According to DFT (LDA), polar orthorhombic HfO2 (space group 29) with cation-site Ca at 3.12% and compensating O vacancies on 1.56% of the O sublattice (-2% biaxially strained (001) film, disorder represented by a single Hf31CaO63 SQS, concerted polarization flip along the tetragonal pathway) (remark: not checked against measurements) has a switching barrier of 60.3 meV per formula unit, an energy of the reversed state relative to the start, with the dopants left in place of 20.4 meV per formula unit and a spontaneous polarization (half the charge switched along c) of 57.0 μC/cm².
At the HISS + transition-state theory with a kT/h prefactor level, a regular O atom near the interface of amorphous SiO2 on amorphous InGaZnO4 (1.6 Å into the amorphous SiO2 from interface 1, total charge +1, reaction: O-H → H on another O, sought towards the channel's middle) (remark: one path at one site in one model; not checked against measurements) shows a log10 of the zero-point-corrected reverse rate per second (at 125 °C) of 7.8 and a log10 of the zero-point-corrected reverse rate per second (at 400 °C) of 10.1.
According to r2SCAN+rVV10, the reaction O-H* + Mo(cht)(CO)3 → O-Mo(CO)3(cht·H)* (Mo(cht)(CO)3 = tricarbonyl(cycloheptatriene)molybdenum) at a full inhibitor layer of acetic acid (bound by AcOH + OH* → C2H3O2* + H2O; 3.4 per nm²) on amorphous SiO2 with 4.1 OH/nm² (1.45 nm² surface unit cell) (remark: not checked against measurements; one patch of a glass that a learned potential made; the slab has a lower form) has a transition-state energy (relative to the separated reactants) of 1.23 eV, an activation barrier (from the adsorbed state) of 1.98 eV, a shift of the transition-state energy by the inhibitor (inhibited less uninhibited surface, each at its best site) of 1.18 eV and a reaction energy (from the separated reactants to the adsorbed products) of 0.73 eV.
According to RPBE//rev-vdW-DF2, the reaction Co(acac)2(g) + 3 AlH(CH3)2(g) → CoAl(s) + 2 AlH2(CH3)(g) + 2 CH2CCHCCH(g) + 4 CO(g) + 17/2 H2(g) (acac: acetylacetonate) (remark: this method missed its lab check, putting depositions too far uphill) has an electronic reaction energy of 13.65 eV, a reaction free energy with each gas at 1 bar (200 °C) of 3.42 eV, a reaction free energy with each gas at 1 bar (300 °C) of 1.73 eV and a reaction free energy with each gas at 1 bar (400 °C) of 0.03 eV.
At the DFT-PBEsol level, Gd-doped layered hexagonal Ga0.75Sc0.25N (12.5% of cation sites, layers held flat) (σ = 0, single SQS configuration, Ga30Sc12Gd6N48) (remark: not checked against measurements) shows a lattice constant a of 3.507 Å and a lattice constant c of 4.641 Å.
At the LAK on r2SCAN+rVV10 geometries level, 2H-WS2 (P63/mmc) with a substitutional As_S density of 3.7×10²⁰ cm⁻³ (1% of the S sublattice) (neutral dopants periodically arranged in the layered bulk, cell fixed to the undoped r2SCAN+rVV10 one, spin-orbit interaction omitted) (remark: the same calculation in HSE06 missed its lab check) shows a calculated change in the band gap (undoped host with as many holes in jellium) of 0.002 eV, an optical effective mass (undoped host with as many holes in jellium) of 0.693 m_e and a unscreened plasma energy (undoped host with as many holes in jellium) of 0.856 eV.
According to r2SCAN+rVV10, RuCpEt(CO)2 adsorbed on bare TiN(100) (coverage 0.86 per nm², intact) has a deformation energy of the surface of 1.60 eV, a deformation energy of the adsorbate of 1.62 eV, an interaction energy of the deformed adsorbate and surface of -4.98 eV and a nonlocal dispersion term of the adsorption energy of -0.74 eV.
At the r2SCAN+rVV10 level, the removal of one surface atom as AlCl3(g) on RuAl(110) + 4.0 Cl/nm² (adsorbed on the bare surface) (surface unit cell of 1.00 nm²) (remark: not checked against measurements; an upper bound; r2SCAN+rVV10's magnetism here may be an artefact) shows a removal energy (at the easiest site found, with any ligands taken from the surface) of 4.82 eV.
At the LAK on r2SCAN geometries level, an O atom (bonded to 1 In, 1 Ga and 1 Zn; 3.57 Å from the defect) at interstitial H (charge -1; as H on metal; nearest metals Zn at 1.7 Å, Zn at 1.7 Å, Ga at 3.3 Å, Zn at 3.5 Å and In at 3.7 Å) in amorphous InGaZnO4 of low density (5.53 g/cm³) (remark: such values missed their lab check; a learned potential made the glass; usually not the lowest form at this charge) shows a quadrupole coupling C_Q of ¹⁷O of 5.10 MHz.
According to r2SCAN + defect scattering theory, a Ni substitutional (NiAg) in Ag (silver) (space group Fm-3m) has a residual resistivity in the dilute limit of 0.644 μΩ cm per at.%.
At the r2SCAN+rVV10 level, HfCl4 adsorbed on a full inhibitor layer of ethanol (bound by EtOH → C2H5O* + ½ H2; 4.7 per nm²), less one molecule per cell, on bare (111) face of copper (1.48 nm² surface unit cell) (remark: not checked against measurements; includes a rearrangement of the surface; the inhibitors move aside, over an unknown barrier) shows a molecular adsorption energy (negative if bound) of -2.54 eV.
At the harmonic transition-state theory on optB88-vdW//rev-vdW-DF2 level, the reaction Ir(EtCp)(chd)* → Ir(cyclo[C(CHCH3)CHCHCHCH])(chd)* + H* on Ir(211) (chd: 1,3-cyclohexadiene) (remark: the same calculation in rev-vdW-DF2 missed its lab check on barriers; the saddle is mainly another motion than the bond's breaking) shows a log10 of the forward rate constant in s⁻¹ (200 °C) of 8.7, a log10 of the forward rate constant in s⁻¹ (300 °C) of 9.3, a log10 of the forward rate constant in s⁻¹ (400 °C) of 9.8, a log10 of the backward rate constant in s⁻¹ (300 °C, per site at unit coverages) of -2.5 and a log10 of the reaction probability per collision from the gas (300 °C) of 0.0.
According to rev-vdW-DF2, Co5B16 (cobalt boride) (space group Pmma) (remark: not checked against measurements) has a harmonic free energy of formation at 200 °C of -0.175 eV/atom, a harmonic free energy of formation at 300 °C of -0.176 eV/atom and a harmonic free energy of formation at 400 °C of -0.177 eV/atom.
At the ωB97M-V/SMD//B3LYP-D4 level, the aqueous cleavage of the Ge-H bond of GeH(GeH3)2-H (a cluster model of germanium) by HF with acetic acid (3 further explicit waters, etchant at 1 mol/L, its parts already together, direct path with no adduct) (remark: this method missed its lab check) shows an electronic energy of the reactant complex relative to the separated reactants of -28.4 kJ/mol, an electronic energy of the transition state relative to the separated reactants (Ge-F forms, Ge-H breaks and 5 H transfers) of 86.5 kJ/mol and an electronic energy of the product complex relative to the separated reactants of -25.6 kJ/mol.
According to HSE06 ΔSCF, a Si atom (bonded to 3 O at 1.61 to 1.64 Å and 1 Si at 2.40 Å; bonded to the added O; 0.3 Å into the Si from the interface) at interstitial O (charge 0; 0.9 Å into the Si from the interface) in a stack of Si4O5N2/Si(001) (remark: atoms' shifts narrowly missed their lab check; one small model of the interface; the frozen core made Si's shifts 12% too large in test molecules) has a core-level Si 2p binding-energy shift (relative to the same atom without the defect) of 0.39 eV.
According to scalar-relativistic PBE0, an isolated system of one neutral cobalt atom and one neutral germanium atom (lowest-energy state found, zero impact parameter, as a function of c.m. collision energy) (remark: not checked against measurements) has a distance of closest approach (at 1 eV) of 1.696 Å, a distance of closest approach (at 3 eV) of 1.610 Å, a distance of closest approach (at 10 eV) of 1.441 Å, a distance of closest approach (at 30 eV) of 1.232 Å, a distance of closest approach (at 100 eV) of 0.992 Å and a distance of closest approach (at 300 eV) of 0.774 Å.
According to DFT-r2SCAN, an O atom (bonded to 1 In and 2 Ga; 3.10 Å from the defect) at an O vacancy (charge 0; the missing O was bonded to 4 Ga; nearest metals Ga at 1.3 Å, Ga at 1.6 Å, Ga at 2.3 Å, Ga at 2.3 Å and Ga at 3.4 Å) in amorphous In-Ga-O with In:Ga = 1:5 (remark: such values missed their lab check; a learned potential made the glass) has a quadrupole coupling C_Q of ¹⁷O of 5.48 MHz and a field-gradient asymmetry η of 0.07.
At the DFT-r2SCAN level, a pair made of N at an interstitial site and C at an interstitial site (N_i–C_i) in c-silicon (ground-state configuration in each charge state) shows a relaxation volume (charge 0) of 16.7 Å³, a slope of the formation energy with tensile biaxial strain in the (001) plane (charge 0, minimum over orientations) of -220 meV/%, a slope of the formation energy with tensile biaxial strain in the (001) plane (charge 0, maximum over orientations) of 56 meV/%, a slope of the formation energy with tensile strain under uniaxial stress along [110] (charge 0, minimum over orientations) of -171 meV/% and a slope of the formation energy with tensile strain under uniaxial stress along [110] (charge 0, maximum over orientations) of 40 meV/%.
According to r2SCAN + spin-orbit coupling, Pt5SnP (platinum tin phosphide) (space group P4/mmm) (crystal structure from r2SCAN) (remark: the lattice has imaginary phonons at 295 K in one or more functionals) has a product ρλ of resistivity and mean free path (constant mean free path, along a) of 20.2 ×10⁻¹⁶ Ω m², a product ρλ of resistivity and mean free path (constant mean free path, along c) of 13.6 ×10⁻¹⁶ Ω m² and a product ρλ of resistivity and mean free path (constant mean free path, from the conductivity's mean over directions) of 17.4 ×10⁻¹⁶ Ω m².
According to transition-state theory on ωB97M-V//r2SCAN+rVV10, the reaction N-H* + HfCp2Me2 → N-Hf(C5H5)2Me* + CH4 (HfCp2Me2 = bis(cyclopentadienyl)dimethylhafnium) at a full inhibitor layer of acetic acid (bound by AcOH + NH2* → C2H3O2* + NH3; 4.3 per nm²) on amorphous Si3N4 with 4.3×10¹⁴ cm⁻² NH2 and 4.3×10¹⁴ cm⁻² NH (1.16 nm² supercell, gas pressure 10 Pa) (remark: not checked against measurements; from a constrained structure, not a true saddle; its edge-sharing tetrahedra may be unusually reactive; one patch of a glass that a learned potential made; the slab has a lower form; with estimated vibrations) has a log10 of the net rate per site in s⁻¹, ignoring competing reactions (150 °C) of -13.2, a log10 of the net rate per site in s⁻¹, ignoring competing reactions (250 °C) of -11.3 and a log10 of the net rate per site in s⁻¹, ignoring competing reactions (350 °C) of -10.0.
According to HISS, a pair made of H at an interstitial site and a C dopant on an O site (H_i–C_O) in monoclinic hafnium oxide (space group P2_1/c) (O site surrounded by 3 Hf atoms averaging 2.08 Å away, m_tot(q = +1) = 0 μB, m_tot(q = 0) = 1 μB) (remark: it has rearranged away from the named sites; a lower electronic state was found; one charge is never the lowest (negative U); the host also self-traps holes; such values missed their lab check) has a vertical emission energy if radiative (hole capture at charge 0) of 1.18 eV.
At the ωB97M-V/C-PCM//B3LYP-D4 level, the aqueous cleavage of the Si-N bond of Si(OH)3-NHSiH3 (a cluster model of silicon nitride) by NH2OH (by its O) (3 further explicit waters, etchant at 1 mol/L, associative path) (remark: this method missed its lab check; the change with temperature is unreliable; ωB97M-V's Si-N barriers are far below those from measured etch rates) shows a log10 of the Eyring rate per bond in s⁻¹ (80 °C, 1 mol/L of etchant) of -2.1.
At the scalar-relativistic r2SCAN level, the isolated neutral Ne–Ne diatomic system (lowest electronic state found, interaction energy divided by the bare nuclear Coulomb repulsion) (remark: this method missed its lab check on noble gases' repulsion below 80 eV) shows a screening function (0.35 Å apart) of 0.178, a screening function (0.4 Å apart) of 0.143, a screening function (0.45 Å apart) of 0.115, a screening function (0.5 Å apart) of 0.0936, a screening function (0.6 Å apart) of 0.0639 and a screening function (0.7 Å apart) of 0.0466.
At the r2SCAN-D4//ωB97X-D3(BJ) level, the gas-phase dissociative electron attachment e⁻ + TaF2(OH) → TaF2 + OH⁻ (remark: not checked against measurements; a ground state's spin is unsure) shows a thermochemical threshold energy at 0 K of 3.75 eV.
According to DFT-HSE06, polar orthorhombic (Pca21) HfO2 with 12.5% Ce on the cation sites, the dopants filling adjacent cation planes in turn, normal to the a axis (fully relaxed Hf28Ce4O64 supercell) (remark: not checked against measurements) has a lattice constant a of 5.288 Å, a lattice constant b of 5.085 Å and a lattice constant c of 5.110 Å.
At the r2SCAN+rVV10 level, initially bare m-ZrO2(-111) after substitution of 5.3 O/nm² by 2 Br per O removed (surface unit cell of 1.33 nm²) (remark: a rebuilt layer, which a real surface needn't reach) shows a highest occupied level of the slab (relative to vacuum) of -7.56 eV and a lowest unoccupied level of the slab (relative to vacuum) of -4.77 eV.
At the rev-vdW-DF2 level, the elementary step *SiF2I → *SiF2 + *I on the Si/Ti-terminated (131) facet of TiSi2 (C54 structure, a < b < c) (remark: not checked against measurements) shows a reaction energy (each species adsorbed separately) of -0.42 eV.
According to r2SCAN+rVV10//rev-vdW-DF2, the reaction SiBr3CH3* → SiBr2CH3* + Br* on Si-terminated TaSi2(10-12) (remark: the same calculation in rev-vdW-DF2 missed its lab check) has an activation barrier from the adsorbed reactant of 0.51 eV and an energy of the transition state relative to the gas-phase reactant of -0.02 eV.
According to RPBE//PBE0-D3(BJ), the gas-phase reaction MoCp(CO)2(NO) → MoCp(CO)(NO) + CO (remark: the same calculation in ωB97M-V missed its lab check; a ground state's spin is unsure) has a reaction enthalpy at 298 K of 203.6 kJ/mol.
At the CCSD(T)//PBE0-D3(BJ) level, the gas-phase reaction InH2(iPr) → InH2 + iPr (remark: not checked against measurements) shows a bond dissociation enthalpy at 298 K of 232.6 kJ/mol.
According to a collision-limit estimate on r2SCAN-D4//PBE0-D3(BJ), the gas-phase reaction GaF2(OH) → GaF2 + OH (remark: not checked against measurements) has a log10 of an upper bound on the high-pressure rate constant in s⁻¹ (200 °C) of -26.2, a log10 of an upper bound on the high-pressure rate constant in s⁻¹ (300 °C) of -18.5 and a log10 of an upper bound on the high-pressure rate constant in s⁻¹ (400 °C) of -13.2.
According to B2GP-PLYP-D3(BJ)//ωB97X-D3(BJ), the gas-phase dissociative electron attachment e⁻ + PdCl2(PMe3) → PdCl(PMe3)⁻ + Cl (remark: not checked against measurements) has a thermochemical threshold energy at 0 K of 0.87 eV.